PtAu$_4$Cu$_3$ (Pmmm) was studied in r2SCAN, where its cell volume per atom equals 15 Å3/atom. ZrSnSi$_2$O$_8$ (I$\bar{4}$) (+3% biaxial strain parallel to (001)) was studied in r2SCAN, where its cell volume per atom equals 10 Å3/atom. Within SCAN+rVV10, β1-Cu$_3$Al is found to have a cell volume per atom of 12 Å3/atom. Ba$_2$SrRhSe$_6$ (Fm$\bar{3}$m) was studied in r2SCAN, where its cell volume per atom equals 30 Å3/atom. Sc$_2$FeVO$_6$ (R3) was studied in PBEsol (remark: doubtful), where its cell volume per atom equals 11 Å3/atom. Ca$_4$HgPb$_2$ (R$\bar{3}$m) was studied in PBEsol, where its cell volume per atom equals 31 Å3/atom. Within HSE06, Sr$_4$Zn (I4/mmm) (+2.4% biaxial strain parallel to (100)) is found to have a cell volume per atom of 48 Å3/atom. Within r2SCAN, Ru$_4$Zn$_3$Sn (I4/mmm) is found to have a cell volume per atom of 14 Å3/atom.